## UInCoS3 (Cmcm, #63)
DFT-r2SCAN results
shortest Co–S distance: 2.27 Å
shortest U–S distance: 2.71 Å
shortest In–S distance: 3.21 Å

## Pb4I7Br (P3m1, #156)
r²SCAN+rVV10 results
shortest Pb–Br distance: 3.06 Å
shortest Pb–I distance: 3.23 Å

## ZnCu5Ni6 (Immm, #71)
DFT-r2SCAN results
shortest Ni–Cu distance: 2.46 Å
shortest Ni–Zn distance: 2.49 Å

## CoI2·2H2O (P-1, #2)
r²SCAN+U+rVV10 results
shortest O–H distance: 0.97 Å
shortest Co–O distance: 2.04 Å
shortest H–I distance: 2.58 Å

## Pt8V (I4/mmm, #139)
DFT-r2SCAN results
closest Pt–Pt contact distance: 2.68 Å
shortest V–Pt distance: 2.71 Å

## Cr2F7 (Imma, #74)
r²SCAN+U results
shortest Cr–F distance: 1.74 Å

## W2VSe4S2 (P3m1, #156)
r²SCAN+rVV10 results
shortest V–S distance: 2.38 Å
shortest W–Se distance: 2.52 Å

## Sn3Pd2Y3 (Cmcm, #63)
DFT-r2SCAN results
shortest Pd–Sn distance: 2.65 Å
shortest Y–Pd distance: 3.16 Å
shortest Y–Sn distance: 3.18 Å

## GaScGe2 (P4/mmm, #123)
DFT-r2SCAN results
shortest Ga–Ge distance: 2.90 Å
shortest Sc–Ge distance: 2.90 Å

## Sc4GeCSb (Cmcm, #63)
DFT-r2SCAN results
shortest Sc–C distance: 2.20 Å
shortest Sc–Ge distance: 2.87 Å
shortest Sc–Sb distance: 2.90 Å

## CoCs4O4 (I-42m, #121)
r²SCAN+U+rVV10 results
shortest Co–O distance: 1.81 Å
shortest Cs–O distance: 2.73 Å

## ZnPtRh6 (C2/m, #12)
DFT-r2SCAN results
shortest Rh–Zn distance: 2.64 Å
closest Rh–Rh contact distance: 2.66 Å
shortest Rh–Pt distance: 2.69 Å

## PuLaN2I (P21/m, #11)
DFT-r2SCAN results
shortest Pu–N distance: 2.15 Å
shortest La–N distance: 2.38 Å
shortest Pu–I distance: 3.44 Å

## MnLi3NaH6 (R-3m, #166)
DFT-r2SCAN results
shortest Mn–H distance: 1.67 Å
shortest Li–H distance: 2.01 Å
shortest Na–H distance: 2.49 Å

## Y3Ba2Se6 (C2/m, #12)
r²SCAN+rVV10 results
shortest Y–Se distance: 2.88 Å
shortest Ba–Se distance: 3.22 Å

## Co6La12Si (Im-3, #204)
DFT-r2SCAN results
closest Co–Co contact distance: 2.27 Å
shortest La–Co distance: 2.80 Å
shortest La–Si distance: 3.65 Å

## CaCm2Te4 (P2/m, #10)
r²SCAN+rVV10 results
nearest-neighbour distance d(Cm–Te): 3.08 Å
shortest Ca–Te distance: 3.12 Å

## PbLi2SiSe2S2 (C2, #5)
DFT-r2SCAN results
shortest Si–S distance: 2.13 Å
shortest Si–Se distance: 2.28 Å
shortest Li–S distance: 2.44 Å
shortest Pb–S distance: 2.98 Å

## Nb2CoNi3 (P63/mmc)
DFT-r2SCAN results
closest Ni–Ni contact distance: 2.36 Å
shortest Co–Ni distance: 2.40 Å
shortest Nb–Co distance: 2.79 Å

## Zn2CoBr6 (Ibam)
r²SCAN+U+rVV10 results
shortest Zn–Br distance: 2.40 Å
shortest Co–Br distance: 2.42 Å

## fcc Ar (Fm-3m, #225)
r²SCAN+rVV10 results
closest Ar–Ar contact distance: 3.67 Å

## Rb3PuF6 (P21/c)
DFT-r2SCAN results
shortest Pu–F distance: 2.27 Å
shortest Rb–F distance: 2.73 Å

## NiZn3 (I4/mmm)
DFT-r2SCAN results
shortest Ni–Zn distance: 2.59 Å
closest Zn–Zn contact distance: 2.60 Å

## VMgBaF6 (P-31c, #163)
r²SCAN+U results
shortest Mg–F distance: 1.99 Å
shortest V–F distance: 2.09 Å
shortest Ba–F distance: 2.61 Å

## Ba5Sr2Ca2 (P-3m1)
DFT-r2SCAN results
closest Ba–Ba contact distance: 4.01 Å
shortest Ba–Ca distance: 4.04 Å
shortest Sr–Ca distance: 4.15 Å
shortest Ba–Sr distance: 4.22 Å

## Ti3IrGa2 (P4/mmm)
DFT-r2SCAN results
shortest Ti–Ga distance: 2.71 Å
shortest Ti–Ir distance: 2.72 Å

## Sc3TiSn2C2 (P3m1)
DFT-r2SCAN results
shortest Ti–C distance: 2.18 Å
shortest Sc–C distance: 2.27 Å
shortest Ti–Sn distance: 2.99 Å
shortest Sc–Sn distance: 3.12 Å

## La2NiPt3Sb4 (P-4m2)
DFT-r2SCAN results
shortest Pt–Sb distance: 2.62 Å
shortest Ni–Sb distance: 2.65 Å
shortest La–Ni distance: 3.38 Å

## Mg6Cs7F19 (C2/m, #12)
DFT-r2SCAN results
shortest Mg–F distance: 1.92 Å
shortest Cs–F distance: 2.98 Å

## Cs2SnBr2F4 (I4/mmm)
r²SCAN+rVV10 results
shortest Sn–F distance: 1.99 Å
shortest Sn–Br distance: 2.56 Å
shortest Cs–F distance: 3.37 Å

## Ni3LaGe2 (P63/mmc, #194)
DFT-r2SCAN results
shortest Ni–Ge distance: 2.36 Å
closest Ni–Ni contact distance: 2.53 Å
shortest La–Ge distance: 3.12 Å

## Mg6Ir7Al16 (Fm-3m)
DFT-r2SCAN results
shortest Ir–Al distance: 2.50 Å
shortest Mg–Al distance: 2.94 Å